Computed values

With DFT-r2SCAN, we obtain for a Ga atom (bonded to 5 O; 3.04 Å from the defect) at an O vacancy holding two H (charge +2; as one H on metal and a hydroxyl; the missing O was bonded to 4 In; nearest metals In at 2.1 Å, In at 2.2 Å, In at 2.3 Å, In at 2.6 Å and In at 3.6 Å) in amorphous In-Ga mixed oxide with a molar In-to-Ga ratio of 2:1 (remark: such values missed their lab check; a learned potential made the glass) a ⁷¹Ga quadrupole coupling C_Q (eQV_zz/h) of 13.4 MHz and a quadrupolar asymmetry parameter ηQ of 0.51. With DFT-r2SCAN, we obtain for a pair made of a Zn substitutional and a Cu interstitial defect (Zn_Si–Cu_i) in elemental silicon (charge-state-specific ground-state geometry) a lowest eigenvalue of the elastic dipole tensor in charge state 0 (positive for lattice expansion) of -1.1 eV, a median of the three elastic dipole tensor eigenvalues for the defect with charge 0 (positive when the crystal tends to expand) of 4.8 eV and a largest principal value of the elastic dipole tensor in charge state 0 (positive for lattice expansion) of 8.2 eV. With PBEsol on r2SCAN+rVV10 geometries, we obtain for substitutional Mg on the Al site at the 180° domain wall lying in the (21-30) plane of wurtzite AlN (IDB* with kinks every 2½ cells, wall stepping by motion of these kinks, -2% biaxial strain perpendicular to the polar axis, charge state -1, one defect per 81 Å² of wall area) (remark: not checked against measurements; uncorrected for its images' field, which can attract the wall) an absolute domain-to-domain energy difference of the defect of 0.000 eV. With transition-state theory on rev-vdW-DF2//r2SCAN+rVV10, we obtain for the etch step (*O)3SiCl + HCl(g) → (*O)2SiCl2 + *OH (HCl breaking the Si-O back bond) on amorphous SiO2 with a surface OH density of 4.1 nm⁻² (reacting Si initially has nearest neighbors O at 1.61, 1.62 and 1.64 Å and Cl at 2.04 Å and loses its bond to the one at 1.64 Å, 1.45 nm² cell) (remark: r2SCAN+rVV10 missed its lab check on barriers; one patch of a glass that a learned potential made; one site of one small amorphous model; the reference surface relaxed to a lower form; the surface is metastable, as it has a lower form) a log10 of the reaction rate per free site in s⁻¹ from the gas phase at 1 Torr and 25 °C of -12.6, a log10 of the reaction rate per free site in s⁻¹ from the gas phase at 1 Torr and 250 °C of -6.3, a log10 of the reaction rate per free site in s⁻¹ from the gas phase at 1 Torr and 600 °C of -2.9, a log10(k/s⁻¹) for barrier crossing from the adsorbed state at 25 °C of -9.5, a log10(k/s⁻¹) for barrier crossing from the adsorbed state at 250 °C of -0.4 and a log10(k/s⁻¹) for barrier crossing from the adsorbed state at 600 °C of 4.4. With optB88-vdW//rev-vdW-DF2, we obtain for the reaction CCHCHC* → CCHCC* + H* on Mo(110) (remark: the same calculation in rev-vdW-DF2 missed its lab check) a forward barrier Ea,fwd, referenced to the adsorbed reactant of 1.04 eV. With r2SCAN-D4/SMD//B3LYP-D4, we obtain for the reaction SiH2(SiH3)-SiH3 + F⁻ (Si-Si cleavage, aqueous, Si cluster model) (3 additional explicit water molecules, 1 M etchant, associative mechanism) (remark: this method missed its lab check; no saddle was found, so a constrained structure stands in for it) a Gibbs energy change from the separated reactants to transition state 2 (Si–Si bond scission) at 25 °C of 103.8 kJ/mol. Calculations on the gas-phase metathesis Si(CH3)3(N(CH3)2) + AlCl3 → SiCl(CH3)2(N(CH3)2) + Al(CH3)Cl2 with r2SCAN-D4//ωB97X-D3(BJ) (remark: not checked against measurements) yield a ΔH‡(298 K) relative to separated reactants on the singlet surface of 53.7 kJ/mol. Calculations on the vacancy-type Frank partial dislocation in gallium(III) antimonide (#216) (1/3⟨111⟩ partial dislocation, line along ⟨110⟩, fault in the (111) plane, core configuration of lowest energy found, periodic dipoles with 18 Å between cores) with HSE06 on r2SCAN geometries (remark: not checked against measurements; a split core, whose energy depends on the cell) yield an average line energy of the Ga- and Sb-terminated dislocation cores, sum of core, elastic strain and fault terms of 0.699 eV/Å. Calculations on a Ga atom (bonded to 5 O; 3.93 Å from the defect) at an O vacancy (charge +2; the missing O was bonded to 3 In and 1 Ga; nearest metals Ga at 2.2 Å, In at 2.2 Å, In at 2.3 Å, In at 2.6 Å and Ga at 3.4 Å) in InGaZnO4 with an amorphous structure with LAK on r2SCAN geometries (remark: such values missed their lab check; a learned potential made the glass) yield a ⁷¹Ga quadrupole coupling C_Q (eQV_zz/h) of 8.0 MHz. Calculations on Li2AuSn (#216) with RPBE + Boltzmann transport with electron-phonon scattering (remark: the same calculation in r2SCAN missed its lab check on Hall coefficients for a constant mean free path) yield a low-field Hall coefficient R0 at T = 295 K of 2.38 ×10⁻¹⁰ m³/C and a μ_Hall (T = 295 K, e-ph scattering only) of 18 cm²/Vs. With DFT-HSE06, we obtain for polar orthorhombic (Pca21) ZrO2 with Y on 6.25% of the cation sites and compensating vacancies on 1.56% of the O sites, with the dopants filling adjacent cation planes in turn, normal to the polar phase's c axis (stress-free, Zr30Y2O63 cell, single domain, axis 1 the long one and 3 along the polarization as counted from fluorite) (remark: not checked against measurements) a piezoelectric coefficient e33 of -0.55 C m⁻², a piezoelectric coefficient e31 of -0.99 C m⁻², a piezoelectric coefficient e32 of -1.56 C m⁻², a piezoelectric coefficient e15 of -0.14 C m⁻² and a piezoelectric coefficient e24 of 0.89 C m⁻². With DFT-r2SCAN, we obtain for fcc-Ir GB Σ17(530) (symmetric tilt about [001]) a shortest Ir-Ir contact of 2.45 Å. With harmonic transition-state theory on rev-vdW-DF2, we obtain for the surface reaction Al(CH3)3(ads) + RuCl2(CO)3(ads) → Al(CH3)3Cl(ads) + RuCl(CO)3(ads) on Al-terminated RuAl(100) (remark: this method missed its lab check on barriers; no saddle, as the path falls straight to the products) a log₁₀(k1/s⁻¹), forward step, per site with θ = 1 for each adsorbed reactant, T = 200 °C of 13.0, a log₁₀(k1/s⁻¹), forward step, per site with θ = 1 for each adsorbed reactant, T = 300 °C of 13.0 and a log₁₀(k1/s⁻¹), forward step, per site with θ = 1 for each adsorbed reactant, T = 400 °C of 12.8. Calculations on a Mo vacancy in a stack of amorphous Al2O3 between Mo(110) electrodes (topmost electrode plane facing the oxide at interface 1, 3 Al + 10 Mo ligands, Ns = 8.9×10¹³ cm⁻²) with DFT-HSE06 (remark: one site in one model; the defect moves or rebonds away from this site; includes a wider rearrangement of the stack; a hybrid's energy for a metal is a doubtful reference; not checked against measurements) yield a formation energy at the electrode's Fermi level (against bcc Mo) of 1.20 eV. Calculations on the gas-phase dissociative ionization e⁻ + AlMe2(SH) → AlMe(SH) + CH3⁺ + 2 e⁻ with PBE0-D3(BJ)//ωB97X-D3(BJ) (remark: not checked against measurements) yield a thermochemical threshold Eth(0 K) of 13.35 eV. Calculations on (22-45)[1-100] symmetric tilt grain boundary in hcp Zr with DFT-PBEsol (remark: the same calculation in r2SCAN missed its lab check; may depend on the cell's size; the boundary is a wide layer) yield an EGB of 0.606 J m⁻². Calculations on the reaction Al(N(CH3)2)3Cl* → Al(N(CH3)2)2Cl* + N(CH3)2* on Al-terminated γ-TiAl(110) with rev-vdW-DF2 (remark: this method missed its lab check) yield a forward barrier Ea,fwd, referenced to the adsorbed reactant of 0.59 eV. Calculations on the reaction Ru(tmm)(CO)3* → Ru(tmm)(CO)2* + CO* on Ru(0001) precovered with 10.1 O per nm² (1.59 nm² cell, tmm: trimethylenemethane) with optB88-vdW//rev-vdW-DF2 (remark: the same calculation in rev-vdW-DF2 missed its lab check on clean surfaces' barriers) yield a forward barrier Ea,fwd, referenced to the adsorbed reactant of 0.26 eV and an ETS relative to the gas-phase reactant of -1.19 eV. With r2SCAN+rVV10, we obtain for AbA-BcB-AbA-stacked 3-layer WS2 (stacking order: bottom → top, anions: uppercase, doping: symmetric dual gate, carrier temperature: 300 K, geometry: fixed, step: top vacuum − bottom vacuum, each extrapolated to midway between the outermost atoms) (remark: this method missed its lab check) a potential step at a hole density of 3×10¹³ cm⁻² of 0.0 mV, a potential step at a hole density of 1×10¹³ cm⁻² of 0.0 mV, a potential step at a hole density of 0.3×10¹³ cm⁻² of 0.0 mV, a built-in potential step without free carriers of 0.0 mV, an electrostatic potential step at ne = 0.3×10¹³ cm⁻² of 0.0 mV and an electrostatic potential step at ne = 1×10¹³ cm⁻² of 0.0 mV. With rev-vdW-DF2 with HSE06 band edges, we obtain for F on the O site (F_O) in baddeleyite (zirconium(IV) oxide) (Wyckoff position 4e, coordinated by 3 Zr and 1 O at 2.21 Å on average, Δμi = 0 for all elements (elemental references)) (remark: not checked against measurements) a defect formation energy at mid-gap of -0.92 eV and a favored charge state for the Fermi level at the gap center of 1 e. With DFT-HSE06, we obtain for a pair made of B on the Si site and P on the Si site (B_Si–P_Si) in β-trisilicon tetranitride (charge +1, spin 1/2, about C1 symmetry, nucleus: Si with 4 N at 1.71 to 1.82 Å, 1.82 Å from the atom with the most spin) a spin density integrated over the atom's Voronoi cell of 0.000 electrons, a s-projected spin magnetization within the atom's PAW sphere of -0.003 electrons, a net p-electron spin within the atom's projector augmented-wave sphere of -0.007 electrons and an integrated d spin density inside the atomic PAW sphere of 0.005 electrons. Calculations on an O atom (bonded to 1 In and 3 Zn; 3.46 Å from the defect) at interstitial H (charge +1; as a hydroxyl; nearest metals Zn at 2.5 Å, Zn at 2.5 Å, Zn at 2.6 Å, Zn at 2.7 Å and Zn at 2.8 Å) in amorphous In-Zn mixed oxide with a molar In-to-Zn ratio of 1:5 with DFT-r2SCAN (remark: such values missed their lab check; a learned potential made the glass; includes a lasting rearrangement of the glass) yield a ¹⁷O quadrupolar coupling constant C_Q of 4.18 MHz and a quadrupolar asymmetry parameter ηQ of 0.55. With RPBE//rev-vdW-DF2, we obtain for cyclo[C(CH2)CCHCHCH] adsorbed on Si-terminated ZrSi2(021) (axes c < a < b) (remark: the same calculation in rev-vdW-DF2 missed its lab check) a formation energy relative to CH4(g) and H2(g) of 7.56 eV. With r2SCAN+rVV10, we obtain for the reaction WF6 → WF5* + F* on amorphous HfO2 with 6.7 OH/nm² (cell footprint 1.19 nm²) (remark: one patch of a glass that a learned potential made; other bonds change too) a W–O separation at the saddle point for the bond that forms of 1.80 Å, a F–Hf separation at the saddle point for the bond that forms of 1.99 Å, a W–F separation at the saddle point for the bond that breaks of 2.78 Å and a lower bound on the imaginary frequency of the transition state of 57 cm^-1. With PBE0-D3(BJ)//ωB97X-D3(BJ), we obtain for the gas-phase ion-pair formation e⁻ + SiMe2(OSiH3) → SiMe(OSiH3)⁺ + CH3⁻ + e⁻ (remark: not checked against measurements) a thermochemical threshold Eth(0 K) of 10.28 eV. Calculations on the gas-phase dissociative ionization e⁻ + GeMe3(CF3) → GeMe2(CF3)⁺ + CH3 + 2 e⁻ with r2SCAN-D4//ωB97X-D3(BJ) (remark: not checked against measurements) yield a thermochemical threshold Eth(0 K) of 10.50 eV. With BEEF-vdW on rescaled rev-vdW-DF2 geometries, we obtain for Cu in place of one Nb atom in the top plane of the Nb(110) surface (remark: the same calculation in rev-vdW-DF2 missed its lab check on pure metals) a formation energy of substitutional Cu on the Nb site (referenced to the elemental solids) of -0.04 eV and a segregation energy relative to the equivalent site 4.6 Å below the surface (negative if this site is favored) of -0.47 eV. Calculations on a two-atom system of uncharged Zn and Ir in free space (lowest-energy state found, with respect to the isolated atoms) with scalar-relativistic ωB97M-V (remark: not checked against measurements; lacks spin-orbit coupling, which matters here) yield an energy relative to the separated atoms at R = 1 Å of 168.5 eV, an energy relative to the separated atoms at R = 1.1 Å of 105.3 eV, an energy relative to the separated atoms at R = 1.2 Å of 66.51 eV, an energy relative to the separated atoms at R = 1.3 Å of 42.41 eV, an energy relative to the separated atoms at R = 1.4 Å of 26.98 eV and an energy relative to the separated atoms at R = 1.5 Å of 16.96 eV. Calculations on an Al interstitial defect (Al_i) in paratellurite (tellurium(IV) oxide) (each chemical potential set to the energy per atom of the pure element) with r2SCAN with HSE06 band edges (remark: a lower state may be missing; not checked against measurements) yield a defect formation energy at mid-gap of -2.81 eV and a favored charge state for the Fermi level at the gap center of 3 e. Calculations on Cl on Se's site in free-standing monolayer GaSe with r2SCAN+rVV10 (remark: such values missed their lab check) yield a (0/+) thermodynamic transition level above the valence band edge of 1.62 eV, a (0/+) thermodynamic transition level below the conduction band edge of 0.97 eV, an ε(+1/0) − E_vac of -4.46 eV, a (-/0) thermodynamic transition level above the valence band edge of 1.88 eV, a (-/0) thermodynamic transition level below the conduction band edge of 0.71 eV and an ε(0/-1) − E_vac of -4.20 eV. With RPBE, we obtain for substitutional Cl on the Ni site at the Σ3 (111)[1-10] symmetric tilt grain boundary in NiSi2 (fluorite structure) (solute concentration at the boundary of 1 atom/0.88 nm²) (remark: not checked against measurements) a Rice-Wang change in work of separation per solute atom, solute at its most stable site on either fracture surface (negative if embrittling) of -2.42 eV. Calculations on the wet-etch step in which aqueous H3PO4 breaks the Si-O bond of the arsenic-doped oxide model SiF3-OAs(OH)2 (3 additional explicit water molecules, 1 M etchant, associative mechanism) with LC-ωPBE-D3(BJ)/SMD//B3LYP-D4 (remark: this method missed its lab check; the change with temperature is unreliable) yield a log10 of the Eyring rate constant per bond (s⁻¹) at 80 °C and 1 M etchant of 4.5 and a log10 of the Eyring rate constant per bond (s⁻¹) at 160 °C and 1 M etchant of 3.9.